First-principles data

Q: What does DFT-r2SCAN give for LiGa2SbSe2 in P63mc (temperature: 300, carriers: electrons, doping: 19)?
A: The mobility of electrons at 300 K by AMSET along the second-best axis is 332 cm²/(V s), the share of polar phonons in the pure crystal's scattering of electrons at 300 K is 91 %, the rate at which polar phonons scatter electrons in the pure crystal at 300 K is 26.6 per ps, the mobility with 10¹⁹ electrons per cm³ at 300 K by AMSET is 194 cm²/(V s), the conductivity with 10¹⁹ electrons per cm³ at 300 K by AMSET is 311 S/cm and the peak power factor with electrons at 300 K by AMSET along the best axis is 15.2 μW/(cm K²).